DFT results

Calculations on MgNi2In4 (R-3m) with HSE12s yield a N(E) within ~0.2 eV of EF of 0.380 states/eV per atom.
With HSE12s+SOC, we obtain for a (112̄0) slab of PtLuP (P6̄m2, hexagonal) (thickness t = 10.1 Å) a N(E) within ~0.2 eV of EF of 0.269 states/eV per atom.
Calculations on a film, in (100) orientation, of SnPd₂Ti (~8 Å thick ({110} of the parent tetragonal lattice), outermost Pd replaced by Rh) with HSE06 yield a N(E) within ~0.2 eV of EF of 0.464 states/eV per atom, a spin polarisation in the vicinity of the Fermi level of 20.22 % and a highest spin moment of any atom of 1.207 Bohr magnetons.
Calculations on a (112̄0) slab of AlRuTi₄N₂ (P6̄m2, hexagonal) (thickness t = 7.3 Å) with r²SCAN yield a N(E) within ~0.2 eV of EF of 0.656 states/eV per atom.
Calculations on a (101) film of BaRu2As2 (about 8 Å thick (on the ordered crystal's own axes)) with BLYP yield a N(E) within ~0.2 eV of EF of 0.965 states/eV per atom.
Calculations on a (010) slab of AgPtLa₂Mg₄ (Amm2, orthorhombic) (thickness t = 6.6 Å) with HISS yield a N(E) within ~0.2 eV of EF of 0.526 states/eV per atom.
Calculations on a (0001) slab of Ni₂RhSc₄ (R3̄m, rhombohedral) (thickness t = 21.6 Å) with vdW-DF-cx yield a N(E) within ~0.2 eV of EF of 0.623 states/eV per atom.
Calculations on the (11-20) surface of SrPd2Al (R-3m) (8.7 Å film) with optPBE-vdW yield a N(E) within ~0.2 eV of EF of 0.520 states/eV per atom.